First-principles data

## dried a-SiO2 slab with a free OH coverage of 1.4 nm⁻² and strained Si exposed at the surface, C atom (in C4H12NSi; bonded to 2 H, N and C; one of 2 alike) of reacted SiH2(NEt2)2 (split into C4H12NSi (on O) and C4H10N (on Si)), adsorption density 0.69 nm⁻²
r2SCAN on r2SCAN+rVV10 geometries results
remark: one small patch, and a learned potential made the glass; the surface is metastable, as it has a lower form; other products may be lower
atoms-in-molecules (AIM) charge on C in the ground state: 0.35 e
final-state Bader charge of C, including the core-hole charge: -0.76 e
core-hole-induced increase in the adsorbate's Bader electron count (overestimates CT): 0.08
max–min spread in initial-state C 1s chemical shifts among like atoms: 0.11 eV